Calculated properties

Compound  Space group  Functional  Remark  Result  observed
orthorhombic CaPdP2O7  Imma  GW (G0W0 from r²SCAN)  -  computed smallest direct gap 2.85 eV; QP weight at the VBM 0.77; QP weight at the CBM 0.77; computed SOC-corrected band gap 2.83 eV; computed min. direct gap (incl. SOC) 2.85 eV  -
Mn4(C2O4)(PO4)2·2H2O  P21/c  HSE06  -  computed smallest direct gap 3.71 eV  -
monoclinic cesium palladium chloride Cs3PdCl6  P21/c  r²SCAN+rVV10  -  computed smallest direct gap 0.73 eV  -
Sr3ScCrO6  R-3c  HSE06  -  computed smallest direct gap 4.66 eV  -
K3SnF9  C2/c  r²SCAN  -  computed smallest direct gap 3.09 eV; computed SOC-corrected band gap 3.08 eV  -
CrSiAsO  Pmc21  HSE06  -  computed smallest direct gap 0.26 eV  -
monoclinic C6H8O5  P2/c  HSE06  -  computed smallest direct gap 4.15 eV; computed SOC-corrected band gap 3.90 eV  -
monoclinic C4H6N4  C2/c  HSE06  -  computed smallest direct gap 3.15 eV; computed SOC-corrected band gap 3.13 eV  -
monoclinic terbium oxide Tb2O3  C2/m  HSE06  4f levels left out  computed smallest direct gap 5.67 eV  Tb2O3 (Ia-3): band gap 3.7 eV
monoclinic Na2VOF4  C2/c  r²SCAN+U  -  computed smallest direct gap 2.50 eV  -
tetragonal copper indium gallium sulfide Cu2InGaS4  I-42m  HSE06  -  computed smallest direct gap 1.43 eV; computed SOC-corrected band gap 1.41 eV  -
monoclinic C7H5Cl3O  P21/c  r²SCAN+rVV10  -  computed smallest direct gap 4.15 eV  -
Y3TaO7  C2221  GW (G0W0 from r²SCAN)  -  computed smallest direct gap 6.11 eV; QP weight at the VBM 0.77; QP weight at the CBM 0.81; computed SOC-corrected band gap 5.76 eV; computed min. direct gap (incl. SOC) 6.00 eV  -
NaRhP2O7  P21  HSE06  -  computed smallest direct gap 3.67 eV; computed SOC-corrected band gap 3.52 eV  -
tetragonal sodium copper fluoride Na6CuF8  I4/mmm  HSE06  -  computed smallest direct gap 4.54 eV  -
triclinic C24H16HgMn2N4S6Sb2  P-1  HSE06  -  computed smallest direct gap 2.04 eV; computed SOC-corrected band gap 2.01 eV  -